First-principles data

At the r²SCAN level, ZB Al₀.₇₅Sc₀.₂₅N containing 33.3% gallium (cation basis) (unstressed, disorder represented by a single Al₂₀Ga₁₆Sc₁₂N₄₈ quasirandom cell) (remark: not checked against measurements) shows an energy relative to the wurtzite-type (B4) structure of 77.1 meV per formula unit.
According to PBEsol, layered hexagonal (held flat) AlN with Nd on 8.33% of the cation sites (stress-free, one quasi-random Al44Nd4N48 cell) (remark: not checked against measurements) has an energy relative to the wurtzite-type (B4) structure of 214.8 meV per formula unit.
At the LDA level, halite-type Al₀.₇₅Sc₀.₂₅N with lutetium replacing 2.08% of the host cations (unstressed, disorder represented by a single Al₃₅Sc₁₂LuN₄₈ quasirandom cell) (remark: the same calculation in r2SCAN+rVV10 missed its lab check) shows an energy relative to the wurtzite-type (B4) structure of 57.1 meV per formula unit.
According to r²SCAN+rVV10, zinc blende AlN with B on 16.7% of the cation sites (stress-free, one quasi-random Al40B8N48 cell) (remark: not checked against measurements) has an energy relative to the wurtzite-type (B4) structure of 30.4 meV per formula unit.
At the PBEsol level, zinc blende Al₀.₆₇Sc₀.₃₃N with compensating cation and N vacancies on 2.08% and 2.08% of their respective sites (unstressed, disorder represented by a single Al₃₁Sc₁₆N₄₇ quasirandom cell) (remark: not checked against measurements) shows an energy relative to the wurtzite-type (B4) structure of 128.3 meV per formula unit.
According to PBEsol, cubic (B1) Al₀.₇₅Sc₀.₂₅N with 8.33% cation-site Hf and 8.33% anion-site C substitution (unstressed, disorder represented by a single Al₃₂Sc₁₂Hf₄C₄N₄₄ quasirandom cell) (remark: the same calculation in r2SCAN+rVV10 missed its lab check) has an energy relative to the wurtzite-type (B4) structure of 56.8 meV per formula unit.
At the r²SCAN+rVV10 level, layered hexagonal (held flat) GaN with Sr on 12.5% of the cation sites and Ti on 12.5% of the cation sites (stress-free, one quasi-random Ga36Sr6Ti6N48 cell) (remark: not checked against measurements) shows an energy relative to the wurtzite-type (B4) structure of 352.1 meV per formula unit.
At the PBEsol level, NaCl-type AlN with 25% Mg and 25% Hf substitution on the cation sublattice (unstressed, disorder represented by a single Al₂₄Mg₁₂Hf₁₂N₄₈ quasirandom cell) (remark: the same calculation in r2SCAN+rVV10 missed its lab check) shows an energy relative to the wurtzite-type (B4) structure of -43.3 meV per formula unit.